First-principles data

1. O<sub>13</sub>Ti<sub>4</sub>V<sub>2</sub> [C2/c], gap: HSE06, wavelength: 248, period: 100, width: 30, height: 150: an index that was given by hand (remark: with an index that was given by hand) polarization extinction ratio (PER) of the wire grid at 248 nm 52.9 dB, wire-grid polarizer transmittance at 248 nm 41 %, refractive index n of the film at 248 nm 2.75, film extinction coefficient at 248 nm 1.67
2. YSc2Au6 [Immm]: Meep, on r2SCAN polarization extinction ratio (PER) of the wire grid at 248 nm 34.8 dB, wire-grid polarizer transmittance at 248 nm 44 %
3. Li16Al4SiTe12 [I23]: Meep, on r2SCAN with the gap of HSE06 polarization extinction ratio (PER) of the wire grid at 248 nm 44.1 dB, wire-grid polarizer transmittance at 248 nm 39 %
4. La<sub>6</sub>Ni<sub>6</sub>P<sub>16</sub>S [R3m]: Meep, on r2SCAN polarization extinction ratio (PER) of the wire grid at 248 nm 34.5 dB, wire-grid polarizer transmittance at 248 nm 44 %
5. B<sub>2</sub>BaIrOs [I-4m2], gap: HSE06, wavelength: 248, period: 100, width: 30, height: 150: an index that was given by hand (remark: with an index that was given by hand) polarization extinction ratio (PER) of the wire grid at 248 nm 65.1 dB, refractive index n of the film at 248 nm 2.76, film extinction coefficient at 248 nm 1.60
6. Ba4Pb3Ti4Nb4O24 [P-43m]: Meep, on r2SCAN polarization extinction ratio (PER) of the wire grid at 248 nm 51.6 dB, wire-grid polarizer transmittance at 248 nm 41 %
7. CuO<sub>2</sub>Rh [P6<sub>3</sub>/mmc]: Meep, on r2SCAN with the gap of HSE06 polarization extinction ratio (PER) of the wire grid at 248 nm 48.0 dB, wire-grid polarizer transmittance at 248 nm 39 %
8. WRuB4 [Pmma]: Meep, on r2SCAN polarization extinction ratio (PER) of the wire grid at 248 nm 39.0 dB, wire-grid polarizer transmittance at 248 nm 42 %
9. C<sub>3</sub>Nb<sub>4</sub>S<sub>2</sub> [P-3m1], gap: HSE06, wavelength: 248, period: 100, width: 30, height: 150: Meep, on r2SCAN+rVV10 polarization extinction ratio (PER) of the wire grid at 248 nm 41.8 dB, wire-grid polarizer transmittance at 248 nm 40 %
10. BiLaO<sub>2</sub>Te [Cmcm]: Meep, on r2SCAN with the gap of HSE06 polarization extinction ratio (PER) of the wire grid at 248 nm 32.9 dB, wire-grid polarizer transmittance at 248 nm 44 %
11. ClLa<sub>4</sub>Ru<sub>2</sub> [R-3m]: Meep, on r2SCAN+rVV10 polarization extinction ratio (PER) of the wire grid at 248 nm 20.7 dB, wire-grid polarizer transmittance at 248 nm 44 %
12. germanium dibromide [R-3m]: Meep, on r2SCAN+D4 with the gap of HSE06 polarization extinction ratio (PER) of the wire grid at 248 nm 44.8 dB, wire-grid polarizer transmittance at 248 nm 35 %
13. C<sub>3</sub>OSc<sub>3</sub>Ta [R3m]: Meep, on r2SCAN polarization extinction ratio (PER) of the wire grid at 248 nm 40.0 dB, wire-grid polarizer transmittance at 248 nm 43 %
14. tungsten trioxide [R-3c], gap: G0W0, wavelength: 248, period: 100, width: 30, height: 150: Meep, on r2SCAN with the gap of G₀W₀@r2SCAN polarization extinction ratio (PER) of the wire grid at 248 nm 33.5 dB, wire-grid polarizer transmittance at 248 nm 44 %
15. Al<sub>2</sub>BiLaS<sub>6</sub> [Pmn2<sub>1</sub>]: Meep, on r2SCAN with the gap of HSE06 polarization extinction ratio (PER) of the wire grid at 248 nm 45.5 dB, wire-grid polarizer transmittance at 248 nm 39 %
16. Cu<sub>2</sub>Li<sub>4</sub>Te<sub>3</sub> [P-3m1]: Meep, on r2SCAN+D4 with the gap of HSE06 polarization extinction ratio (PER) of the wire grid at 248 nm 41.6 dB, wire-grid polarizer transmittance at 248 nm 40 %
17. CaLaAgSeS2 [Pnma]: Meep, on r2SCAN with the gap of HSE06 polarization extinction ratio (PER) of the wire grid at 248 nm 37.6 dB, wire-grid polarizer transmittance at 248 nm 42 %
18. AgCdGaTeSe2 [C2221]: Meep, on r2SCAN with the gap of HSE06 polarization extinction ratio (PER) of the wire grid at 248 nm 44.9 dB, wire-grid polarizer transmittance at 248 nm 42 %
19. AgCuSnTe3 [P21/m]: Meep, on r2SCAN+rVV10 polarization extinction ratio (PER) of the wire grid at 248 nm 20.1 dB, wire-grid polarizer transmittance at 248 nm 43 %
20. InS<sub>2</sub>Ta [P-6m2]: Meep, on r2SCAN polarization extinction ratio (PER) of the wire grid at 248 nm 46.9 dB, wire-grid polarizer transmittance at 248 nm 42 %
21. Al<sub>2</sub>MgTe<sub>4</sub> [I-4], gap: HSE06, wavelength: 248, period: 100, width: 30, height: 150: an index that was given by hand (remark: a lower bound, with an index that was given by hand) polarization extinction ratio (PER) of the wire grid at 248 nm 66.1 dB
22. B<sub>4</sub>ReRu [P-6m2]: Meep, on r2SCAN polarization extinction ratio (PER) of the wire grid at 248 nm 39.7 dB, wire-grid polarizer transmittance at 248 nm 41 %